First-principles data

[DFT-PBEsol] O4WY (I4_1/a, tetragonal), pressure: 9 GPa: density of states within about 0.4 eV of the Fermi energy = 0.649 states/eV per atom
[DFT-r2SCAN] Bi2Mn3O2Sr2 (I4/mmm, tetragonal), spin-polarized, FM: density of states within about 0.4 eV of the Fermi energy = 0.402 states/eV per atom, spin polarization near the Fermi level = -31.54 %, max. atomic spin moment ms = 4.165 Bohr magnetons
[DFT-r2SCAN] AgFe2SbTe4 (Aem2, orthorhombic), biaxial ε∥ = +1.2%, (001) plane (remark: doubtful: it relaxed to a cell whose proportions differ from the given one's by over 8%): density of states within about 0.4 eV of the Fermi energy = 0.403 states/eV per atom, spin polarization near the Fermi level = -2.41 %, max. atomic spin moment ms = 3.290 Bohr magnetons, energy difference ΔE with respect to the unstrained lattice = 0.932 meV atom⁻¹, mean in-plane stress σ∥ (positive = tensile) = 0.337 GPa
[DFT (LDA)] Cu3Ni2Pd4Sn3 (P3m1, trigonal), in the unit cell of Ni2Ag4Cu3Sn3: density of states within about 0.4 eV of the Fermi energy = 0.585 states/eV per atom
[DFT-PBEsol] NbSn2 (Fddd, orthorhombic): density of states within about 0.4 eV of the Fermi energy = 0.527 states/eV per atom
[HSE12] Co4Ge4TaV3 (Cc, monoclinic): density of states within about 0.4 eV of the Fermi energy = 0.221 states/eV per atom
[DFT-PBEsol] CrNi3 (R-3m, rhombohedral): density of states within about 0.4 eV of the Fermi energy = 1.255 states/eV per atom, spin polarization near the Fermi level = 57.61 %, max. atomic spin moment ms = 1.908 Bohr magnetons
[vdW-DF2] Ce2In8Pd (P4/mmm, tetragonal): density of states within about 0.4 eV of the Fermi energy = 1.241 states/eV per atom, spin polarization near the Fermi level = 42.92 %, max. atomic spin moment ms = 0.714 Bohr magnetons